Simulation summary

Hf2Ta3N4 (P-3m1, #164) by PBEsol -> stiffness matrix element C33 470.2 GPa, stiffness matrix element C44 127.6 GPa, Poisson's ratio (Voigt–Reuss–Hill average) 0.316, polycrystalline longitudinal elastic wave velocity vl 5.601 km/s, polycrystalline transverse sound velocity 2.906 km/s, elastic-constant Debye temperature TD 425.6 K